Calculated properties

[rev-vdW-DF2] transition state for diffusion of H into the Al-terminated θ-CuAl2(001) surface, H at 1.4 at./nm², between its strongest binding sites on the surface and within 2.15 Å below it: Δr_max (host atoms) = 0.40 Å, host deformation energy = 0.35 eV
[rev-vdW-DF2 on r2SCAN+rVV10 geometries] a-SiOₓ (x = 1.75, Si40O70 model), reaction Si-Si + HBr → Si-Br + H-Si of one molecule with one Si-Si bond, one 2.3 Å Si–Si bond chosen for a low-energy product, attacked Si bonded to 3 O and 1 Si, leaving Si bonded to 3 O and 1 Si at 110°, 110° and 111° to the bond (remark: not checked against measurements; the glass is a bond-switching model): encounter complex energy relative to the infinitely separated molecule and glass = 1.15 eV
[HSE06] a Ge dangling bond (backed by three Ge) near the interface of GeO2 on Ge(110), 0.7 Å into the Ge from interface 2 (remark: one site in one model): net magnetic moment (spin only) in charge state 0 = 1 μB, d(Ge–Ge), shortest bond of the Ge atom, q = 0 = 2.446 Å, partial charge of the germanium atom from intrinsic atomic orbitals, charge state 0 = 0.03 e, largest Hirshfeld atomic magnetic moment, on Ge, in charge state 0 = 0.49 μB
[r²SCAN] amorphous indium gallium oxide with an atomic In:Ga ratio of 2:1, O atom (bonded to 3 In at 2.00 to 2.13 Å), no defects, quench #7 (remark: such values missed their lab check; a learned potential made the glass): ¹⁷O quadrupolar coupling constant C_Q = 4.73 MHz, asymmetry ηQ of the quadrupole coupling tensor = 0.79
[HISS] near-interface V_Ga, fully strained (pseudomorphic) Al0.25Ga0.75N on GaN(0001), interface 2: N-polar GaN(000-1) against Al0.25Ga0.75N, site 4.2 Å into GaN with 4 N neighbours (remark: one site in one model; the defect moves or rebonds away from this site; includes a wider rearrangement of the stack; the same calculation in HSE06 missed its lab check): (+4/+3) charge transition level above the VBM of GaN = 0.36 eV, (+3/0) charge transition level above the VBM of GaN = 1.05 eV
[r2SCAN+rVV10] near-interface Si-O bond in amorphous SiO2/β-Ga2O3(-201), 1.7 Å into the amorphous SiO2 from interface 1, total charge 0, reaction: Si-O + H2 → Si-H + H-O (remark: one path at one site in one model; the bonds that change differ from those named; an end point may not be fully relaxed; the reactants have a lower arrangement; not checked against measurements): IS energy referenced to the separated reactants, neutral site and gas-phase H2 = 0.54 eV
[HSE06] tetragonal GeO2, technetium on the germanium site, charge +1, spin 1, about C2h symmetry, nucleus: Ge with 6 O at 1.85 to 1.91 Å, 2.93 Å from the atom with the most spin, mean of 2 alike (remark: the ground state is unsure): ⁷³Ge quadrupolar coupling constant = 15.6 MHz, asymmetry of the EFG tensor = 0.79, net unpaired spin inside the atomic Voronoi polyhedron = 0.013 electrons, s-orbital spin population in the atom's PAW sphere = 0.009 electrons, p contribution to the site's PAW-sphere spin magnetisation = 0.007 electrons, atomic d spin population ρd (PAW sphere) = 0.001 electrons
[HSE06-D3(BJ)//r2SCAN+rVV10] bare a-HfO2, reaction HfCl4 → HfCl3* + Cl* (dissociative adsorption), simulation box cross-sectional area: 1.19 nm2 (remark: r2SCAN+rVV10 missed its lab check on barriers; a higher saddle may lie on the way; a lower path may exist; one patch of a glass that a learned potential made): activation energy Ea measured from the adsorbed state = 1.18 eV
[r2SCAN ΔSCF on r2SCAN+rVV10 geometries] Si(100)(2×1) with 0.5 ML NH2 and 0.5 ML H paired on each dimer, with NH2 confined to one side of the row, C atom (in CHF2; bonded to H and 2 F, and to N of the surface) of reacted CF2 (turned into CHF2 (with H from the slab, on N)), adsorbed at an areal density of 0.85/nm² (remark: other products may be lower; less sure, as electrons probably drifted into a level that the hole pulls down): C 1s core-level binding energy (CLBE, from the surface's pre-adsorption vacuum level, aligned to one measured peak) = 294.52 eV
[RPBE//rev-vdW-DF2] CH3 adsorbed on Al-terminated RuAl(100) precovered with 14.9 F per nm², slab area 1.07 × 10⁻¹⁴ cm² per cell (remark: the same calculation in rev-vdW-DF2 missed its lab check on clean surfaces; the surface itself rearranges): E_ads (negative if bound) = -0.16 eV, E_ads − E_ads(clean surface), positive if weaker = 1.87 eV
[rev-vdW-DF2//r2SCAN+rVV10] LiF (100), ligand transfer F* + B(NMe2)3 → NMe2* + BF(NMe2)2, which hands NMe2 to a top Li atom (originally bonded to 5 F), periodic surface cell, 1.18 nm² in area (remark: not checked against measurements; a surface atom is also pulled from its site): ΔE from separated reactants to adsorbed products, prior to desorption = 2.30 eV
[rev-vdW-DF2] bare Ta(110), ordered monolayer of the carboxylic acid C12H25NO2 (R-COOH → RCOO* + ½ H2, R = 11-aminoundecyl), 4.35 molecules per nm², 1 per cell (remark: this kind of calculation missed its lab check; a carboxylate has bent over, and binds through its carbon too): SAM thickness (uncoated surface's top atom to molecules' top atom, H atoms excluded) = 13.8 Å
[LAK with a full core hole on r2SCAN geometries] amorphous gallium zinc oxide with an atomic Ga:Zn ratio of 1:2, O atom (neighbours Zn at 1.90 Å (which has 4 O), Zn at 1.98 Å (4 O), Zn at 1.98 Å (4 O), Zn at 2.03 Å (4 O)), quenched structure 4, no defects, broadening of 1 eV, energy axis shifted so the ZnO peak matches experiment (remark: such values missed their lab check; a learned potential made the glass): O K-edge absorption threshold (taken at a cross-section of 0.25 Mb) = 532.19 eV, E_centroid (O K-edge XAS, 528–548 eV) = 538.41 eV, photon energy of the 1st of 3 absorption maxima at the oxygen K edge = 534.9 eV, E_peak (O K-edge XAS, 2nd of 3 peaks) = 542.5 eV, energy position of peak 3 of 3 in the O K-edge absorption spectrum = 545.7 eV
[LAK on r2SCAN geometries] amorphous indium zinc oxide with an atomic In:Zn ratio of 2:1, O atom (bonded to 3 In and 1 Zn; 3.58 Å from the defect) at interstitial H (charge -1; as a hydroxyl; nearest metals In at 2.4 Å, In at 2.7 Å, In at 2.7 Å, In at 2.8 Å and Zn at 2.8 Å) (remark: such values missed their lab check; a learned potential made the glass; the structure isn't a minimum in HSE06; it may ionize in a larger cell; metals trap two of the electrons, and in HSE06 such forms are almost never as stable as charge +1): ¹⁷O quadrupolar coupling constant C_Q = -2.69 MHz
[RPBE//rev-vdW-DF2] Ir(hfac)(CO)2 adsorbed on Ir(111) precovered with 6.2 CH3 per nm², 1.61 nm² cell, hfac: hexafluoroacetylacetonate (remark: the same calculation in rev-vdW-DF2 missed its lab check on clean surfaces): E_ads (negative if bound) = 1.07 eV, E_ads − E_ads(clean surface), positive if weaker = 1.14 eV
[r2SCAN on HSE06 geometries] MgO, titanium on the magnesium site, charge 0, spin 1, about C2h symmetry, nucleus: O with 6 Mg at 2.10 to 2.11 Å, 4.7 Å from the atom with the most spin, mean of 12 alike: ¹⁷O quadrupole coupling constant = 0.09 MHz, net unpaired spin inside the atomic Voronoi polyhedron = 0.001 electrons
[LDA] monoclinic (P21/c) ZrO2 with Al on 3.12% of the cation sites and H on 1.56% of the anion sites, stress-free, one quasi-random Zr31AlO63H cell (remark: not checked against measurements): relative energy with respect to the ferroelectric Pca2_1 phase = -33.3 meV per formula unit
[DD-r2SCAN] HfZrO4 (Pc), Ta on Hf's site next to interstitial H, an ordered alloy, in its lowest form at each charge (remark: not checked against measurements): trace of the relaxation volume tensor for q = -1, EF at the VBM = 1.9 Å^3, relaxation volume (charge state -1, electron reservoir at the CBM) = -0.2 Å^3
[harmonic transition-state theory on r2SCAN+rVV10//rev-vdW-DF2] the reaction MoI4* → MoI3* + I* on Mo(110) precovered with 10.7 O per nm², 1.12 nm² cell (remark: the same calculation in rev-vdW-DF2 missed its lab check on clean surfaces' barriers; the layer rearranges into a higher form than its reference, and a lower one may exist; it may split as it lands; the layer has a lower arrangement that the search missed; the saddle has no imaginary mode on a rigid slab; may be too fast, as any rise to the separated fragments isn't counted): log10 of the forward rate constant in s⁻¹ at 200 °C = 2.3, log10 of the forward rate constant in s⁻¹ at 300 °C = 4.1, log10 of the forward rate constant in s⁻¹ at 400 °C = 5.4
[HSE06-D3(BJ)//r2SCAN+rVV10] dimer-reconstructed Ge(100)-(2×1) surface with each dimer atom capped by one Br, etch step (*Ge)2(*GeBr)GeBr + F(g) → (*Ge)2GeBrF + *GeBr• (F• breaking the Ge-Ge dimer bond), periodic surface cell, 1.28 nm² in area (remark: this method missed its lab check on barriers; a barrierless path may exist; any barrier to the etchant's arrival is left out; its electronic state is in doubt; semilocal DFT tends to lower or remove radicals' barriers; the saddle covers only a later part of the step): activation barrier relative to the initial state = 0.11 eV, apparent activation barrier relative to the separated reactants = -2.30 eV
[r2SCAN + T-matrix and Boltzmann transport] wurtzite GaN (P63mc), interstitial Fe, charge +1, 3 unpaired electrons, no free-carrier scattering, 1e20 defects/cm³ (remark: this method missed its lab check on dopants that give free carriers; the defect's scattering is probably a little low; leaves out scattering by the defect's spin or reorientation): κL (⊥ c, 300 K) = 107 W/m·K, lattice thermal conductivity along the c axis at 300 K = 97.0 W/m·K
[PBEsol + Landauer transport] Zn at the Σ3 (111)[1-10] symmetric tilt grain boundary (coherent twin) in fcc Rh, substituting for Rh, 1.33 solute atoms per nm² (remark: the same calculation in r2SCAN missed its lab check on pure metals' clean boundaries; may not be converged): increase in resistance-area product over the clean boundary = 0.0751 fΩ m², area-normalized resistance = 0.153 fΩ m², mean reflection coefficient for electrons = 25.2 %, Landauer conductance divided by cross-sectional area = 1.645 ×10¹⁵ S/m²
[r2SCAN+rVV10] NH2/NH-terminated β-Si3N4(0001) (6.0 NH2 nm⁻², 6.0 NH nm⁻²), band of the wag of NH2 bonded to Hf and Si (the 3rd highest in wavenumber of 3 such; one mode per cell) at the reacting site before the step N-HfCl3* + N2H4 → N-HfCl2(NHNH2)* + HCl (earlier: HfCl4 binds at N-H and loses Cl as HCl), computational cell 1.5 nm² in area (remark: less sure, as it couples to atoms that were held): weight of the assigned motion in the band = 78 %
[DD-PBE0 on HSE06 geometries] AlN, zinc on the aluminum site paired with carbon on the nitrogen site, charge -1, spin 1/2, about C3v symmetry, nucleus: Al with 4 N at 1.89 to 1.93 Å, 2.86 Å from the atom with the most spin: ²⁷Al CQ = 4.05 MHz, net unpaired spin inside the atomic Voronoi polyhedron = 0.005 electrons
[r2SCAN+rVV10] ferroelectric Pca2_1 ZrO2(001) film sandwiched between Mo(110) electrodes under short-circuit conditions, 8 cation planes thick, bcc Mo strained to fit the film, abrupt single-domain model, polarization counted from cubic fluorite, with 1/2 O added for each outermost cation at its top interface, polarized toward the top interface (remark: not checked against measurements): out-of-plane polarization at the film center normalized to the bulk value = 98 %
[BEEF-vdW on rev-vdW-DF2 geometries] clean β-Ga2O3(010) slab, ordered monolayer of the phosphonic acid C18H39O3P (R-PO(OH)2 → RPO3H* + H*, R = octadecyl, H* on a surface anion), coverage 2.91 molecules nm⁻², 2 per surface cell (remark: this kind of calculation missed its lab check; such changes were mostly too negative; protons moved, so the layer isn't quite the equation's product; includes a rearrangement of the surface): change in work function after coating, taken as the vacuum-level step with band bending neglected = -0.97 eV
[PBEsol] CoAl (Pm-3m), randomly distributed Al vacancies, 2.8 per 100 lattice sites, i.e. 6% of the Al sublattice, ferromagnetic initialization: root-mean-square displacement of atoms from their ideal lattice positions = 0.03 Å, max. principal strain vs. ideal crystal of equal volume, any cell, ±2 % points = 0.1 %
[LAK on r2SCAN geometries] amorphous In-Ga-Zn oxide (In:Ga:Zn = 1:4:1), In atom (bonded to 5 O; 3.93 Å from the defect) at an O vacancy (charge +2; the missing O was bonded to 2 Ga and 1 Zn; nearest metals Ga at 2.3 Å, Zn at 2.4 Å, Ga at 2.6 Å, Ga at 3.5 Å and Ga at 3.6 Å) (remark: such values missed their lab check, which had only other elements; a learned potential made the glass): C_Q (e²qQ/h) of ¹¹⁵In = -217 MHz
[binary-encounter-Bethe (BEB) theory on G0W0 levels//ωB97X-D3(BJ)] gaseous Sc(SiMe3)Cl2, name: dichloro(trimethylsilyl)scandium (remark: not checked against measurements): σ_ion (total, electron impact, 70 eV) = 24.4 Å², σ_ion (total, electron impact, 100 eV) = 23.2 Å², σ_ion (total, electron impact, 200 eV) = 17.8 Å², σ_ion (total, electron impact, 500 eV) = 10.2 Å², σ_ion (total, electron impact, 1000 eV) = 6.10 Å²
[binary-encounter-Bethe (BEB) theory on Hartree-Fock orbitals with an ωB97M-V threshold] gaseous Si(OMe)3(OAc), name: (acetato)trimethoxysilane (remark: this method missed its lab check): maximum total EI cross section = 21.5 Å²
[HSE06] rutile SnO2 (P4_2/mnm), antimony on the tin site paired with indium on the tin site, charge +1, spin 1/2, about Cs symmetry, nucleus: Sn with 6 O at 2.05 to 2.08 Å, 4.77 Å from the atom with the most spin, mean of 2 alike: net unpaired spin inside the atomic Voronoi polyhedron = 0.000 electrons
[r2SCAN with half a core hole] amorphous In-Zn oxide (In:Zn = 1:2), O atom (neighbours Zn at 1.91 Å (which has 4 O), Zn at 1.98 Å (5 O), In at 2.07 Å (6 O), Zn at 2.12 Å (5 O)), defect-free, quenched sample 2, 1 eV broadening, energy scale calibrated to ZnO's measured peak (remark: not checked against measurements; a learned potential made the glass): maximum cross-section σ_max of the 1st of 3 O K-edge absorption peaks = 0.74 Mb, O K-edge absorption cross section at the 2nd of 3 peaks = 1.13 Mb, O K-edge absorption cross section at the 3rd of 3 peaks = 1.01 Mb